Calculated properties

bare, unpassivated (10-10) AlN, C atom (in C9H17N2Zr; bonded to 3 H and N; one of 4 alike) of reacted ZrCp(NMe2)3 (split into C9H17N2Zr (on Al and N) and C2H6N (on Al)), coverage 0.59 per nm² / r²SCAN+rVV10 (remark: other products may be lower) / shortest bond length C-H: 1.08 Å / longest bond length C-H: 1.10 Å / bond length C-N: 1.49 Å / height above the adsorbate-free surface's top heavy atom: 2.8 Å